Formula & Symmetry & System & Functional & Remark & Result \\
\hline
Ni$_{4}$Co$_{3}$Pt & P4/mmm & Cu-for-Ni substitution (Cu$_{\mathrm{Ni}}$) (next to 4 Co, 4 Ni and 4 Pt), 25% Cu-doped & WC & - & density of states within about 0.4 eV of the Fermi level 1.187 states/eV per atom; spin polarisation near the Fermi level -62.27 %; net spin moment of the cell 7.085 μB; largest spin moment on one atom 1.748 μB \\
HfRe2 & P63/mmc & - & DFT-r2SCAN & - & density of states within about 0.4 eV of the Fermi level 0.774 states/eV per atom \\
Li$_{3}$Al$_{2}$ & R$\bar{3}$m & - & DFT-PBEsol & - & density of states within about 0.4 eV of the Fermi level 0.194 states/eV per atom \\
ZrTiSe$_{3}$Te & Pm & - & r2SCAN+D3(BJ) & - & density of states within about 0.4 eV of the Fermi level 0.273 states/eV per atom \\
AgAlTe$_{2}$ & R3m & - & DFT-PBE & - & density of states within about 0.4 eV of the Fermi level 0.192 states/eV per atom \\
ZrTiN$_{2}$ & Pmmn & neutral missing N atom (v$_{\mathrm{N}}$) (next to 4 Ti and 2 Zr), 32 atoms per supercell & r2SCAN+rVV10 & - & density of states within about 0.4 eV of the Fermi level 0.382 states/eV per atom \\
ZrOsP & P$\bar{6}$2m & - & DFT-r2SCAN & - & density of states within about 0.4 eV of the Fermi level 0.442 states/eV per atom \\
Ga3Al3N5P & P3m1 & Mg substituting for Al (site 2 of 3), 1 in 9 & DFT-PBEsol & - & density of states within about 0.4 eV of the Fermi level 0.038 states/eV per atom \\
Ge$_{5}$Sn & I$\bar{4}$m2 & Sb-for-Sn substitution (Sb$_{\mathrm{Sn}}$), 1 of 5 replaced & DFT-PBE & doubtful & density of states within about 0.4 eV of the Fermi level 0.126 states/eV per atom \\
PtNi$_{3}$Ge$_{2}$Si$_{2}$ & Amm2 & - & DFT-PBE & - & density of states within about 0.4 eV of the Fermi level 0.302 states/eV per atom \\
LiCo$_{3}$Fe$_{3}$Ge$_{4}$ & R3m & - & DFT-PBE & - & density of states within about 0.4 eV of the Fermi level 0.846 states/eV per atom; spin polarisation near the Fermi level -36.64 %; largest spin moment on one atom 1.896 μB \\
Rb$_{2}$IrF$_{6}$ & P$\bar{3}$m1 & neutral interstitial Ir (Ir$_{\mathrm{i}}$), 27 atoms per supercell & DFT-r2SCAN & doubtful & density of states within about 0.4 eV of the Fermi level 0.179 states/eV per atom; spin polarisation near the Fermi level -56.71 % \\